## the reaction CH2CHC* → CHCHC* + H* on Ni/Si-terminated NiSi(111)
RPBE//rev-vdW-DF2 results
activation barrier relative to the adsorbed reactant: 1.17 eV

## COH(a) → OH(a) + C(a) on the tungsten (110) surface
rev-vdW-DF2 results
remark: this method missed its lab check
activation barrier relative to the adsorbed reactant: 0.72 eV

## the reaction Al(CH3CH(CH2)CH3)(acac)* → Al(acac)* + CH3CH(CH2)CH3* on Al/Rh-terminated RhAl(110), acac: acetylacetonate
r2SCAN+rVV10//rev-vdW-DF2 results
remark: the same calculation in rev-vdW-DF2 missed its lab check
activation barrier relative to the adsorbed reactant: 0.97 eV

## the reaction Co(C2H4)Cl* → CoCl* + C2H4* on Co(0001)
optB88-vdW//rev-vdW-DF2 results
remark: the same calculation in rev-vdW-DF2 missed its lab check
activation barrier relative to the adsorbed reactant: 0.30 eV

## bond scission of adsorbed SiFN(CH3)2 that gives N(CH3)2* and SiF* on the Si-terminated (10-12) surface of NbSi2
rev-vdW-DF2 results
remark: this method missed its lab check; the barrier may be too low, as DFT didn't follow the whole path
activation barrier relative to the adsorbed reactant: 0.35 eV

## the reaction NH2* → NH* + H* on Si-terminated tetragonal MoSi2(112)
RPBE//rev-vdW-DF2 results
activation barrier relative to the adsorbed reactant: 1.92 eV

## SiH2Cl* → SiH2* + Cl* on Si-terminated HfSi(210) (b < c < a)
rev-vdW-DF2 results
remark: this method missed its lab check
activation barrier relative to the adsorbed reactant: 0.03 eV

## the reaction Al(CH3)I2* → AlI2* + CH3* on Al-terminated Al3Ta(110)
optB88-vdW//rev-vdW-DF2 results
remark: the same calculation in rev-vdW-DF2 missed its lab check; the saddle has no imaginary mode on a rigid slab
activation barrier relative to the adsorbed reactant: 0.71 eV
transition-state energy relative to the gas-phase reactant: -1.46 eV

## reaction Ta((CH3)3CN)(N(CH3)2)2(NH3)* → Ta((CH3)3CN)(N(CH3)2)2* + NH3* on N-terminated ε-TaN(10-11)
rev-vdW-DF2 results
remark: this method missed its lab check
activation barrier relative to the adsorbed reactant: 0.43 eV

## elementary step Ir(cyclo[C(CH2)CHCHCHCH])(CHD)* → Ir(CHD)* + cyclo[C(CH2)CHCHCHCH]* over Ir(211), chd: 1,3-cyclohexadiene
rev-vdW-DF2 results
remark: this method missed its lab check; a pose with a barely broken bond is lower; an earlier saddle may be higher
activation barrier relative to the adsorbed reactant: 0.14 eV

## BF(ads) → B(ads) + F(ads) on Mo(110) with 23.2 B atoms per nm² preadsorbed, 1.12 nm² cell
rev-vdW-DF2 results
remark: this method missed its lab check on clean surfaces' barriers; the barrier may be too high, as the path starts above the reactants' lowest state
activation barrier relative to the adsorbed reactant: 1.36 eV
reverse activation energy relative to the separately adsorbed products: 1.42 eV
TS energy shift, covered minus clean surface, gas-referenced: -0.42 eV

## the reaction H2* → 2 H* on Ru(0001) precovered with 13.8 H per nm², 1.02 nm² cell
rev-vdW-DF2 results
remark: this method missed its lab check on clean surfaces' barriers
activation barrier relative to the adsorbed reactant: 0.01 eV
reverse activation energy relative to the separately adsorbed products: 0.78 eV
transition-state energy relative to the gas-phase reactant: -0.23 eV
TS energy shift, covered minus clean surface, gas-referenced: 0.26 eV

## surface decomposition of PF2* to PF* + F* on the Al termination of RuAl(100)
optB88-vdW//rev-vdW-DF2 results
remark: the same calculation in rev-vdW-DF2 missed its lab check; further bonds break past the saddle
activation barrier relative to the adsorbed reactant: 0.16 eV

## reaction NiCp(NO)* → Ni(Cp)* + NO* on Si-terminated NiSi2(111)
r2SCAN+rVV10//rev-vdW-DF2 results
remark: the same calculation in rev-vdW-DF2 missed its lab check
activation barrier relative to the adsorbed reactant: 0.51 eV
transition-state energy relative to the gas-phase reactant: -1.33 eV

## reaction Rh(acac)(cod)* → Rh(acac)* + cod* on Rh(111), acac: acetylacetonate, cod: 1,5-cyclooctadiene
optB88-vdW//rev-vdW-DF2 results
remark: the same calculation in rev-vdW-DF2 missed its lab check; the path may rise further; only an estimate, as no saddle converged
activation barrier relative to the adsorbed reactant: 1.64 eV
transition-state energy relative to the gas-phase reactant: -1.10 eV

## SiHF3_ad → SiHF2_ad + F_ad on IrSi (011) (Si-terminated, axes b < a < c)
r2SCAN+rVV10//rev-vdW-DF2 results
remark: the same calculation in rev-vdW-DF2 missed its lab check; the path may rise further; only an estimate, as no saddle converged; further bonds break past the saddle
activation barrier relative to the adsorbed reactant: 0.05 eV
transition-state energy relative to the gas-phase reactant: -0.27 eV

## the reaction Si2H6* → SiH3SiH2* + H* on Co/Si-terminated CoSi(100)
r2SCAN+rVV10//rev-vdW-DF2 results
remark: the same calculation in rev-vdW-DF2 missed its lab check; the barrier may be too low, as DFT didn't follow the whole path; it probably has a faster way to split; the slab's lower magnetic state isn't used
activation barrier relative to the adsorbed reactant: 0.21 eV
transition-state energy relative to the gas-phase reactant: -2.46 eV

## the reaction Ru(acac)* → Ru* + acac* on Ru/Si-terminated CsCl-type RuSi(110), acac: acetylacetonate
optB88-vdW//rev-vdW-DF2 results
remark: the same calculation in rev-vdW-DF2 missed its lab check
activation barrier relative to the adsorbed reactant: 0.93 eV

## elementary step AlHBr2* → AlHBr* + Br* at the Al/Sc-terminated (111) surface of Al3Sc
r2SCAN+rVV10//rev-vdW-DF2 results
remark: the same calculation in rev-vdW-DF2 missed its lab check; the saddle has no imaginary mode on a rigid slab; the saddle is mainly another motion than the bond's breaking
activation barrier relative to the adsorbed reactant: 0.06 eV
transition-state energy relative to the gas-phase reactant: -1.93 eV

## CNH(a) → NH(a) + C(a), Al3Ti(110), Al termination
optB88-vdW//rev-vdW-DF2 results
remark: the same calculation in rev-vdW-DF2 missed its lab check
activation barrier relative to the adsorbed reactant: 0.46 eV

## surface decomposition of SiHI3* to SiI3* + H* on the Si termination of TaSi2(10-12)
RPBE//rev-vdW-DF2 results
remark: the reactant is unbound in this method, so this means little
activation barrier relative to the adsorbed reactant: 0.33 eV

## surface reaction CH2CNCH2_ads → CH2CN_ads + CH2_ads over Cu(111)
RPBE//rev-vdW-DF2 results
activation barrier relative to the adsorbed reactant: 1.28 eV

## loss of one F atom from adsorbed SiFN(CH3)2 to the surface, forming SiN(CH3)2* and F*, on Si-terminated WSi2(112) in the tetragonal phase
optB88-vdW//rev-vdW-DF2 results
remark: the same calculation in rev-vdW-DF2 missed its lab check
activation barrier relative to the adsorbed reactant: 0.83 eV

## CHCHCHCC* → CHCHCH* + C2* on Si-terminated CoSi2(111) with 16.1 preadsorbed Si atoms/nm², 1.12 nm² cell
optB88-vdW//rev-vdW-DF2 results
remark: the same calculation in rev-vdW-DF2 missed its lab check on clean surfaces' barriers; the surface itself rearranges
activation barrier relative to the adsorbed reactant: 1.58 eV
TS energy shift, covered minus clean surface, gas-referenced: 1.00 eV